When Mn2Co3Pt3 (P-4m2) is calculated with RPBE, the magnetic moment per atom is 1.55 μ_B/atom. We ran LAK on CoPdGe (P4/nmm) and found that its magnetic moment per atom is 0.31 μ_B/atom. We ran GGA-PBE on CoAg (R-3m) and found that its magnetic moment per atom is 0.85 μ_B/atom. We ran r²SCAN on Ti2CoCu (P4/mmm) ((100) biaxial strain, ε = +1%) and found that its magnetic moment per atom is 0.01 μ_B/atom. When YFe3Ga4O12 (C2) is calculated with r²SCAN, the magnetic moment per atom is 0.25 μ_B/atom. When Sr2HgCrS4 (P4/mmm) ([001], [100] shear strain component = +3%) is calculated with GGA-PBEsol, the magnetic moment per atom is 0.00 μ_B/atom. When TiBiSc2O6 (R32) is calculated with LDA, the magnetic moment per atom is 0.02 μ_B/atom. When LaMnCu (Imma) is calculated with AM05 (remark: not the ground state), the magnetic moment per atom is 0.94 μ_B/atom. When Li2Fe3TeO8 (P6_3mc) is calculated with GGA-PBEsol, the magnetic moment per atom is 0.89 μ_B/atom. We ran GGA-PBE on CoPtAgAl (P4mm) and found that its magnetic moment per atom is 0.30 μ_B/atom. When CoTi (Pm-3m) (with the lattice vectors of CoFe) is calculated with GGA-PBEsol, the magnetic moment per atom is 0.00 μ_B/atom. We ran GGA-PBEsol on MnCoSb4 (P2/m) (-2% axial strain in the [100] direction) and found that its magnetic moment per atom is 0.32 μ_B/atom. We ran GGA-PBEsol on SrVSb2 (I4/mmm) (with the lattice vectors of SrVBi2) and found that its magnetic moment per atom is 0.71 μ_B/atom. We ran optB88-vdW on Ni2H (R-3m) and found that its magnetic moment per atom is 0.14 μ_B/atom. When LiCrPBr (P3m1) is calculated with GGA-PBE, the magnetic moment per atom is 0.75 μ_B/atom. When IrFeCoSi (F-43m) is calculated with revPBE, the magnetic moment per atom is 1.16 μ_B/atom. We ran r²SCAN on NaCrO2 (C2/m) and found that its magnetic moment per atom is 0.00 μ_B/atom. We ran revPBE on MoCo9 (P-6m2) ((0001) biaxial strain, ε = +1.6%) and found that its magnetic moment per atom is 1.36 μ_B/atom. When LuGdO3 (P3m1) is calculated with GGA-PBEsol, the magnetic moment per atom is 1.40 μ_B/atom. We ran r²SCANh on M'-DyTaO4 (-2% axial strain in the [010] direction) (remark: not the ground state) and found that its magnetic moment per atom is 0.83 μ_B/atom. We ran LDA on Mn4SeTe3 (Pmm2) and found that its magnetic moment per atom is 0.00 μ_B/atom. We ran PBE+U on ordered Sr0.5Ca1.5MnO4 (P4mm) and found that its magnetic moment per atom is 0.00 μ_B/atom. When Ru8N5 (P4/mmm) (with the lattice vectors of Ta8N5) is calculated with LDA, the magnetic moment per atom is 0.00 μ_B/atom. We ran HSE on Ca2FeTaO6 (P4/mmm) (remark: doubtful) and found that its magnetic moment per atom is 0.50 μ_B/atom.